Calculated properties

1. Ga₂InRu (No. 31): r²SCAN+rVV10 formation energy -0.32 eV per atom
2. Sc2GaAl5 (P4/mmm), (112) surface: r²SCAN surface energy 1.28 J/m²
3. Ta₃Ti₂Mg₄N₉ (No. 164): r²SCAN magnetic moment 0.00 μB per atom
4. C₁₇H₅₀Br (No. 1): r²SCAN+rVV10 density 0.90 g/cm³, energy above competing phases 44 meV/atom, cohesive energy 3.86 eV/atom, states at Fermi level 0.04 per eV per atom
5. Hf₂CBr₂(0001) (No. 164): r²SCAN+D4 work function 3.62 eV
6. Sc₂CuAgTe₄ (No. 156): HSE06 theoretical least direct gap 1.62 eV, density 5.74 g/cm³, energy above competing phases -1 meV/atom
7. Ac₂O₃ (No. 12): HSE06 theoretical least direct gap 4.78 eV
8. AlCs₂OHF₅ (No. 12): r²SCAN+rVV10 formation energy -2.96 eV per atom
9. BiSn₂CaLi₆ (No. 71): r²SCAN least plasma energy over polarisations 3.20 eV, ratio of the second-greatest to the greatest of the three principal plasma energies 0.84, share of sunlight that a flat surface absorbs 52 %, transmittance of daylight through a film 10 nm thick 79 %, plasmonic quality −ε1/ε2 at 633 nm 0.00, reflectance at 633 nm 19 %
10. AgLiCl₂ (No. 166): r²SCAN+rVV10 density 4.11 g/cm³, energy above competing phases 23 meV/atom, cohesive energy 3.23 eV/atom
11. tripod kagome Mg₂Nd₃Sb₃O₁₄: HSE06 (remark: 4f levels left out) theoretical band gap 4.65 eV
12. (Se4S2)(Se6)2 (P-1): r²SCAN shear modulus 5 GPa, Young's modulus 14 GPa
13. SnS₂ (No. 164): HSE06 magnetic moment 0.00 μB per atom
14. alpha-NbO2 (I41/a): Boltzmann equation in r²SCAN share of the lattice thermal conductivity that is tunnelling between modes at 300 K by the Boltzmann equation in r2SCAN 18.31 %, mean width of the phonons, as a share of their frequency, at 300 K by the Boltzmann equation in r2SCAN 2.36 %
15. TaSmO₄ (No. 15): r²SCAN bulk modulus 157 GPa
16. MoGa₂S₂ (No. 194): vdW-DF-cx formation energy -0.46 eV per atom
17. Ni₃Zn₂O₈ (No. 166): r²SCAN+U formation energy -0.92 eV per atom
18. CdVO3 (P-1): derived from displacements and Berry phases for the dielectric response (r²SCAN+U) mean frequency of the polar vibrations 220 cm⁻¹
19. GeSeS (No. 105), carriers: holes: HSE06 with spin-orbit coupling where it matters, at 300 K density-of-states mass of the holes in HSE06 3.42 mₑ
20. VO₂F (No. 176), start: r²SCAN: G0W0 from r²SCAN least direct gap by G0W0 from r2SCAN 5.26 eV, excess of the least direct gap over the band gap by G0W0 from r2SCAN 0.20 eV
21. VO₅As (No. 85): r²SCAN+U formation energy -1.82 eV per atom
22. IrNa₃B (No. 129): r²SCAN density 3.65 g/cm³, energy above competing phases 40 meV/atom, cohesive energy 3.47 eV/atom, states at Fermi level 0.29 per eV per atom
23. SnZn₂SeSCl₄ (No. 54): r²SCAN+rVV10 theoretical Kane energy of the transition across the least direct gap 1.17 eV
24. NaAlSi5 (Cmc21): r²SCAN+rVV10 volume 20.1 Å³ per atom